According to RPBE//rev-vdW-DF2, the reaction Ru(chd)(CO)3* → Ru(chd)(CO)2* + CO* on Ru(10-15) precovered with 5.9 O per nm² (1.69 nm² cell, chd: 1,3-cyclohexadiene) (remark: the layer rearranges into a higher form than its reference, and a lower one may exist; the search may have missed a lower arrangement of the layer; the top lies below the separated reactants or products) has an apparent activation energy relative to the gas-phase reactant of 0.19 eV.
At the r²SCAN+rVV10//rev-vdW-DF2 level, BH3(a) → BH2(a) + H(a) on the Mo(110) surface with a preadsorbed oxygen density of 10.7 atoms/nm² (1.12 nm² cell) (remark: the same calculation in rev-vdW-DF2 missed its lab check on clean surfaces' barriers; the layer has a lower arrangement that the search missed; the layer rearranges into a higher form than its reference, and a lower one may exist; any barrier to entering the layer is left out) shows an apparent activation energy relative to the gas-phase reactant of -2.26 eV.
At the r²SCAN+rVV10//rev-vdW-DF2 level, the reaction Ir(C2H4)2(acac)* → Ir(C2H4)2* + acac* on Ir(211) precovered with 2.2 Si per nm² (1.82 nm² cell, acac: acetylacetonate) (remark: the same calculation in rev-vdW-DF2 missed its lab check on clean surfaces' barriers) shows an apparent activation energy relative to the gas-phase reactant of -3.71 eV.
At the optB88-vdW//rev-vdW-DF2 level, the reaction Rh(CH2CHCHCH2)(Cp)* → Rh(CH2CHCHCH2)* + (Cp)* on Rh(100) (remark: the same calculation in rev-vdW-DF2 missed its lab check; it probably has a faster way to split) shows an apparent activation energy relative to the gas-phase reactant of -3.23 eV.